DFT results

Mg6Ag2Al (Immm) | r²SCAN | worst-axis resistivity scaling figure of merit ρ0 × λ 19.2 ×10⁻¹⁶ Ω m²
BaPt2BiAs (P2_1/m) | r²SCAN | R at λ = 450 nm 39 % | R at λ = 550 nm 41 % | R at λ = 633 nm 48 % | R at λ = 650 nm 49 %
Sr5Sn4 (C2/m) | HSE06 | calculated Eg (with SOC) 0.00 eV
ordered K0.25Li0.75CaCl3 (Im-3) | r²SCAN + spin-orbit coupling | SOC-induced split-off energy of the valence band 0.020 eV | magnitude of the valence-band spin splitting 0.00 meV | k-linear spin-splitting coefficient of the valence band 0.00 eV Å | conduction-electron spin splitting 0.00 meV | spin-splitting parameter α of the conduction band 0.00 eV Å
C20H22N2O10 (P-1) | r²SCAN+rVV10 | E(VB) − E(VB−1) 0.00 eV
Na3LaNd2Se6 (C2/m) | r²SCAN+rVV10 shifted to the HSE06 gap | refractive index at 589 nm normal to the ab plane 2.44 | refractive index along the b axis at 589 nm 2.61 | refractive index na at 589 nm 2.61
Gd4O4(BO3)Cl (P2_1/c) | r²SCAN | electron effective mass me* along the b direction 5.5 mₑ
RbBiIF3 (C2/m) | r²SCAN shifted to the HSE06 gap | refractive index in the long-wavelength limit 1.90 | electronic contribution to the dielectric constant 3.60 | RI at 589 nm 1.97 | long-wavelength birefringence 0.097 | Δn at 589 nm 0.128 | Abbe value 17